| Formula | Symmetry | System | Method | Result |
|---|---|---|---|---|
| MgZnO2 | Pmm2 | P-4m2 order | rigid-ion Morse (force field) | volume 11.9 Å³ per atom |
| monoclinic LaAgSeTe | No. 14 | - | DFT-PBE | mean distance from the Se site to its first shell of neighbours 2.653 Å |
| rocksalt yttrium monoarsenide | - | - | DFT-PBE | bulk modulus 76 GPa |
| BiSb3Te6 | - | two-dimensional crystal | HSEsol | electron affinity 4.47 eV |